Pt6GaGe (I-42m, no. 121) / TM / density of states within about 0.2 eV of the Fermi energy: 0.556 states/eV per atom
skippenite (Bi2Se2Te), uniaxial [0001] strain of +2.4% / r²SCAN+D3(BJ) / absorption edge at α = 10 μm⁻¹: 1.534 eV / reflectance at 589 nm: 56.91 % / RI at 589 nm: 5.959 / 589 nm extinction coefficient: 2.624 / RI at 193 nm: 1.022 / 193 nm extinction coefficient: 1.521
C26H18Se2 (P-1, no. 2), under an applied pressure of 2 GPa / r²SCAN+D3(BJ) / frequency of the lowest Γ-point optical mode (negative values denote imaginary frequencies): 41.15 cm⁻¹
Ag5Al6 (Immm, no. 71), under an applied pressure of 1.5 GPa / GGA-PBEsol / length of lattice vector a: 4.227 angstrom / b lattice parameter: 6.870 angstrom / unit cell dimension c: 12.52 angstrom / crystal density: 6.404 g/cm^3 / average nearest-neighbor distance: 2.672 angstrom / distance from aluminum to the closest atom in its first coordination shell: 2.640 angstrom
Al8PAs3Sb4 (C2, no. 5), uniaxial [010] strain of -1.5% / r²SCAN / length of lattice vector a: 8.396 angstrom / b lattice parameter: 11.57 angstrom / unit cell dimension c: 8.400 angstrom / crystal density: 3.902 g/cm^3 / average nearest-neighbor distance: 2.491 angstrom / distance from antimony to the closest atom in its first coordination shell: 2.646 angstrom
CuPt2AgAl4 (Cmmm, no. 65), cell parameters taken from CuPt2NiAl4 / r²SCAN / average nearest-neighbor distance: 2.557 angstrom / mean distance between the silver site and the 8 closest atoms: 2.643 angstrom
InAl3Sb3As (P3m1), +1% biaxial strain in the (11-20) plane / GGA-PBEsol / calculated energy band gap: 0.00 eV
ReRh5Ni2 (I4/mmm, no. 139), under an applied pressure of 16 GPa / GGA-PBEsol / volume change: -4.877 %